Crystal  Space group  Case  Functional  Paramagnetic bandgap Eg calculated with DMFT [eV]  Largest dynamically screened local magnetic moment along a single axis in the paramagnetic phase (DMFT) [Bohr magnetons]  Largest equal-time local moment along one axis in DMFT [Bohr magnetons]
V2WO6  P42/mnm  double counting: following, kelvin: 600  PBEsol+DMFT at 600 K, paramagnetic  0.8  1.9  2.16